First-principles data

r²SCAN+rVV10 run on short-circuited TaC(111)/wz-Zn0.67Mg0.33O(0001)/TaC(111) heterostructure with each electrode terminated by its Ta plane, 8 cation planes thick, ordered alloy with zigzag chains of the rarer cation, rock-salt TaC strained to fit the film, single domain, at the interface that the polarization points away from (remark: not checked against measurements; an interface reacted) finished: areal density of Mg(film)–Ta(electrode) contacts = 11.0 per nm², shortest contact distance between film Mg and electrode Ta atoms = 3.18 Å, mean contact distance between the film's magnesium and the electrode's tantalum atoms = 3.29 Å
HSE06 ΔSCF on r²SCAN geometries run on amorphous Ga2O3, Ga atom (with a share of the trapped electrons; neighbours O at 1.85, 1.88 and 1.92 Å; nearest metal Ga at 2.42 Å; 2.95 Å from the defect) at interstitial H (charge -1; as a hydroxyl; nearest metals Ga at 2.4 Å, Ga at 2.5 Å, Ga at 2.8 Å, Ga at 3.0 Å and Ga at 3.0 Å) (remark: not checked against measurements; a learned potential made the glass; metals trap two of the electrons; includes a lasting rearrangement of the glass; without the cell's charged background, about 0.2 eV higher per unit of positive charge) finished: ΔBE(Ga 2p) relative to the Ga mean in the defect-free film = -0.03 eV
r2SCAN meta-GGA run on near-interface N vacancy complexed with 2 H atoms for SiO2 on the polar faces of GaN, 1.3 Å into the GaN from interface 1, the Ga face, (0001), of GaN against SiO2 (remark: one site in one model; the defect moves or rebonds away from this site; its depth differs with its charge; this method missed its lab check) finished: length of the O-H bond, charge +1 = 0.991 Å, harmonic O-H stretch wavenumber, charge state +1 = 3213 cm⁻¹, anharmonic ν(O-H), q = +1 = 2907 cm⁻¹, harmonic vibrational frequency of the O-D stretch, charge +1 = 2339 cm⁻¹, ν_anh(O-D), charge +1 = 2178 cm⁻¹
HSE06 hybrid DFT run on SiO2 over Si3N4, N atom (bonded to 3 Si at 1.71 to 1.76 Å; 6.6 Å from the defect's centre; 2.9 Å into the amorphous Si3N4 from the interface) at interstitial O (charge -2; 0.8 Å into the amorphous SiO2 from the interface) in a stack (remark: one small model of the interface; atoms move off their sites) finished: ground-state N partial charge from intrinsic atomic orbitals = -1.13 e
optB88-vdW//rev-vdW-DF2 run on elementary step SiH2Cl2* → SiHCl2* + H* on the Si termination of TaSi2(10-12) at 9.2 nm⁻² Cl precoverage, 1.53 nm² cell (remark: the same calculation in rev-vdW-DF2 missed its lab check on clean surfaces' barriers; the layer has a lower arrangement that the search missed; the barrier may be too high, as the path starts above the reactants' lowest state; the surface itself rearranges; counts from the reactant's rearranged layer; the top may be too high, as its layer is in a higher form than the reactant's; may include a further rebuilding of the surface; the layer is metastable) finished: apparent activation energy relative to the gas-phase reactant = 2.10 eV
G0W0@ωB97X-D3(BJ)//ωB97X-D3(BJ) run on gaseous Mo(PF3)3, name: tris(trifluorophosphine)molybdenum (remark: not checked against measurements) finished: IE of occupied level 7, numbered from the top with degenerate levels merged = 16.1 eV, IE of occupied level 8, numbered from the top with degenerate levels merged = 16.9 eV, IE of occupied level 9, numbered from the top with degenerate levels merged = 17.9 eV, IE of occupied level 10, numbered from the top with degenerate levels merged = 18.6 eV, IE of occupied level 11, numbered from the top with degenerate levels merged = 18.9 eV, IE of occupied level 12, numbered from the top with degenerate levels merged = 19.0 eV
r²SCAN ΔSCF run on amorphous In-Zn-O with In:Zn = 5:1, O atom (of a hydroxyl; neighbours Zn at 2.06 Å (which has 4 O), In at 2.21 Å (5 O), In at 2.46 Å (6 O); H at 0.972 Å; 0.97 Å from the defect) at an O vacancy holding two H (charge +2; as one H on metal and a hydroxyl; the missing O was bonded to 3 In; nearest metals In at 2.0 Å, In at 2.1 Å, In at 2.3 Å, Zn at 3.4 Å and In at 3.6 Å) (remark: a learned potential made the glass; without the cell's charged background, about 0.2 eV higher per unit of positive charge) finished: ΔBE(O 1s) relative to the O mean in the defect-free film = 1.84 eV
r²SCAN+rVV10 run on HfO2:(Mg,Ta) in the polar Pca2₁ phase, on 6.25% and 12.5% of cation sites respectively, stress-free, one quasi-random Hf26Ta4Mg2O64 cell, uniform polarization reversal with oxygen crossing the cation planes, through Pbcm (remark: this method missed its lab check; real films switch at far lower fields) finished: intrinsic coercive field for forward switching, from the steepest slope of the energy path = 17.2 MV/cm, backward-switching intrinsic E_c, from the steepest gradient of the energy–polarization path = 18.3 MV/cm